Calculated properties

## reduced-density amorphous InGaZnO4 (ρ = 5.24 g cm⁻³), H atom (of a hydroxyl; nearest O at 0.963 and 2.64 Å; its O has Zn at 1.95 Å (which has 4 O), In at 2.19 Å (6 O)) at interstitial H (charge -1; as a hydroxyl; nearest metals Zn at 2.5 Å, Ga at 2.7 Å, In at 2.9 Å, Ga at 3.3 Å and Ga at 3.6 Å)
HSE06 on r2SCAN geometries results
remark: such values missed their lab check, which had only other elements; a learned potential made the glass; metals trap two of the electrons, and in HSE06 such forms are almost never as stable as charge +1; includes a lasting rearrangement of the glass
C_Q(²H): 0.315 MHz
ηQ: 0.07